DFT results

r²SCAN run on Ti2CrPt in P4/mmm finished: interband ε2 (0.5 eV) = 48, interband ε2 (0.75 eV) = 38, interband ε2 (1 eV) = 31, interband ε2 (1.25 eV) = 30, interband ε2 (1.5 eV) = 32, interband ε2 (2 eV) = 22
r2SCAN+rVV10 run on Sn3TeS2 in Immm finished: interband ε2 (0.5 eV) = 18, interband ε2 (0.75 eV) = 15, interband ε2 (1 eV) = 27, interband ε2 (1.25 eV) = 30, interband ε2 (1.5 eV) = 33, interband ε2 (2 eV) = 36
r²SCAN run on Cu2AuAsS4 in I-42m finished: interband ε2 (3 eV) = 9.4, interband ε2 (5 eV) = 4.8
r²SCAN run on LaIr6Ge6 in P6/mmm finished: interband ε2 (0.5 eV) = 71, interband ε2 (0.75 eV) = 18, interband ε2 (1 eV) = 13, interband ε2 (1.25 eV) = 18, interband ε2 (1.5 eV) = 21, interband ε2 (2 eV) = 18
r²SCAN run on Sr2Ir4InSn3 in P-4m2 finished: interband ε2 (0.5 eV) = 62, interband ε2 (0.75 eV) = 53, interband ε2 (1 eV) = 36, interband ε2 (1.25 eV) = 26, interband ε2 (1.5 eV) = 22, interband ε2 (2 eV) = 17
r²SCAN run on PdCuAuZn in F-43m finished: interband ε2 (3 eV) = 7.0, interband ε2 (5 eV) = 5.8
r²SCAN run on Ta3Mn2Fe in P4/mmm finished: interband ε2 (3 eV) = 27, interband ε2 (5 eV) = 16
r²SCAN run on La4O2Se3 in C2/m finished: interband ε2 (3 eV) = 1.7, interband ε2 (5 eV) = 6.9
r²SCAN run on SrCa2Au6 in Immm finished: interband ε2 (0.5 eV) = 36, interband ε2 (0.75 eV) = 20, interband ε2 (1 eV) = 13, interband ε2 (1.25 eV) = 14, interband ε2 (1.5 eV) = 15, interband ε2 (2 eV) = 14
r²SCAN run on HfPt4Zn2In in P4/mmm finished: interband ε2 (0.5 eV) = 30, interband ε2 (0.75 eV) = 27, interband ε2 (1 eV) = 23, interband ε2 (1.25 eV) = 15, interband ε2 (1.5 eV) = 17, interband ε2 (2 eV) = 17
r²SCAN run on CoNi2Pd in R3m finished: interband ε2 (0.5 eV) = 94, interband ε2 (0.75 eV) = 53, interband ε2 (1 eV) = 51, interband ε2 (1.25 eV) = 40, interband ε2 (1.5 eV) = 35, interband ε2 (2 eV) = 23
r²SCAN run on NiRu4Ga5 in P4/mmm finished: interband ε2 (0.5 eV) = 55, interband ε2 (0.75 eV) = 29, interband ε2 (1 eV) = 17, interband ε2 (1.25 eV) = 9.6, interband ε2 (1.5 eV) = 8.0, interband ε2 (2 eV) = 8.0